Computed values

| compound | space group | case | method | remark | result | experiment |
|---|---|---|---|---|---|---|
| beta-Sn(101) slab | - | 17.0 Å film | PET-OMAD-S (machine-learned potential) | - | surface energy per unit area 0.46 J/m^2 | Sn (I41/amd): mean surface energy = 0.673 J/m² (at melting point, in vacuum, zero creep) |
| Al | - | (0001)-oriented film, about 7 Å thick, with In for the outermost Al | r2SCAN | doubtful | work function 3.92 eV | - |
| ordered W0.5Mo0.5Si2(101) slab | P4/mmm | 8.9 Å film | PW91 | doubtful: it includes the strain energy of another functional's geometry | surface energy per unit area 2.10 J/m^2 | - |
| hexagonal Gd2O3 | P-3m1 | (0001) surface, 11.7 Å film | SevenNet-0 (machine-learned potential) | - | surface energy per unit area 0.79 J/m^2 | - |
| GeSb2Se2Te2 | R3m | - | rev-vdW-DF2 | - | lattice constant a 4.163 angstrom; c 39.97 angstrom; theoretical density 6.056 g/cm³; mean nearest-neighbour distance 2.901 angstrom; avg. interlayer spacing 13.32 angstrom | - |
| perovskite ZnKF3 | Pm-3m | - | LDA | doubtful | hole effective mass (harmonic mean over directions) 1.036 m_0 | - |
| RbK2CsI2Br2 | I-4m2 | neutral point defect V_K (next to 4 Br and 2 I), 32-atom cell | PBEsol | doubtful: the moment doesn't fit the electron count, so bands are partly filled on this k-mesh | net spin magnetic moment per cell 0.836 μ_B; maximum local spin moment 0.129 μ_B | - |
| ordered Ta0.5Nb0.5N(010) slab | Pmm2 | 13.2 Å film | BLYP | doubtful: it includes the strain energy of another functional's geometry | surface energy per unit area 2.59 J/m^2 | - |
| B19 PtTi | Pmma | neutral point defect V_Pt, 32-atom cell | r2SCAN | - | density of electronic states g(E) within roughly 0.4 eV on either side of the Fermi level 0.898 states/eV per atom | - |
| Cd3SSeTe | Cm | - | PET-MAD-S 1.6 (machine-learned potential) | without LO-TO splitting | ω_max(Γ) 260 cm⁻¹ | - |
| AlGa2PAs2 | Pm | point defect Be_Al (next to 3 As and 1 P), 1 in 4 | PBEsol | - | lattice constant a 6.775 angstrom; b 3.916 angstrom; c 9.645 angstrom; average of the 4 shortest interatomic distances from the doping site 2.250 angstrom; atomic volume change ΔΩ/Ω_0 -2.531 % | - |
| Sb2O5 | Cmcm | - | PBE+D3(BJ) | - | lattice constant a 3.991 angstrom; b 10.16 angstrom; c 9.733 angstrom | - |
| In2NCl | Pmn21 | free-standing 2D crystal, 2 layers | PBE+D3(BJ) | - | mean nearest-neighbour distance 2.200 angstrom; geometric thickness (center to center of the outermost atoms) 11.18 angstrom; avg. interlayer spacing 5.198 angstrom | - |
| GaInPAs | Pmm2 | point defect Sn_In, 25% Sn | PBE | - | computed highest occupied to lowest unoccupied eigenvalue gap 0.000 eV | - |
| TiO2-II(010) slab | - | 11.0 Å film | revPBE | doubtful: it includes the strain energy of another functional's geometry | surface energy per unit area 0.56 J/m^2 | TiO2 (rutile, P42/mnm): mean surface energy = 2.2 J/m² (calorimetry) |
| MoWSe3Te | P2/m | free-standing 2D crystal, 1 layer | PBE+D3(BJ) | doubtful | CBM depth below vacuum 3.42 eV | - |
| IrTiO4(010) slab | Cmmm | 12.9 Å film | PBEsol | - | mean nearest-neighbour distance 1.938 angstrom; separation of the film's two opposite outermost atomic planes 12.25 angstrom; minimum atomic pair distance r_min 1.810 angstrom | - |
| AlInMn | Fmmm | - | LDA | - | density of electronic states g(E) within roughly 0.4 eV on either side of the Fermi level 0.667 states/eV per atom; near-E_F spin polarization -11.73 %; maximum local spin moment 1.416 μ_B | - |
| Pd | Fm-3m | Pt substituting for Pd, 1 in 27 | PBEsol | doubtful | density of electronic states g(E) within roughly 0.4 eV on either side of the Fermi level 1.575 states/eV per atom | - |
| CuCo2Ta(11-20) slab | P3m1 | 4.0 Å film | PBEsol | - | magnetic moment per atom 0.78 μ_B/atom | - |
| CdPbTe2(11-20) slab | R-3m | 9.0 Å film | RPBE | - | computed E_gap 0.85 eV | - |
| Cd2CaAs2(11-20) slab | P-3m1 | 4.5 Å film | HSE06@PBE | - | computed lowest direct band-gap energy E_dir 1.581 eV | - |
| NiCoSi(001) slab | Pnma | 10.5 Å film | PBEsol | - | surface energy per unit area 2.50 J/m^2 | - |
| Ge3C | P3m1 | neutral Ge vacancy (site 2 of 6), 32-atom cell, Ge-rich | PBEsol | doubtful: it includes the strain energy of another functional's geometry | defect formation enthalpy ΔH_f 0.23 eV | - |
| Ga3InSe2S2 | P3m1 | - | r²SCAN0 | - | computed max. energy gap near E_F 2.737 eV; computed highest occupied to lowest unoccupied eigenvalue gap 2.737 eV | - |
| akimotoite (MgSiO3) | - | (10-11) surface plane, 8.0 Å film | PBE | - | IP 5.49 eV | - |
| PdPtSi2(100) slab | Pmn21 | 10.6 Å film | PET-OMat-S (machine-learned potential) | - | surface energy per unit area 1.31 J/m^2 | - |
| dhcp Cu(0001) slab | - | 14.5 Å film | CHGNet 0.3.0 (machine-learned potential) | - | surface energy per unit area 0.85 J/m^2 | Cu (Fm-3m): mean surface energy = 1.67 J/m² (near melting point) |
| ordered Hf0.5Zr0.5O2 | P21/m | neutral point defect V_O (site 2 of 4), 24-atom cell, from the pure elements | LDA | doubtful: it includes the strain energy of another functional's geometry | defect formation enthalpy ΔH_f 7.03 eV | - |
| Ga2AsCl | Pmn21 | (100) surface, 7.9 Å film | PET-OMat-S (machine-learned potential) | doubtful: the cells may differ in a second way, such as a distortion that only some of them made, so their differences needn't come from the stated change | surface energy per unit area 0.10 J/m^2 | - |
| Ni3CoB2 | Fmm2 | - | MACE-MPA-0 (machine-learned potential) | - | formation energy per atom -0.27 eV/atom | - |
| HfTiN | Cmmm | (010) surface, 7.5 Å film | rev-vdW-DF2 | doubtful: it includes the strain energy of another functional's geometry | surface energy per unit area 2.89 J/m^2 | - |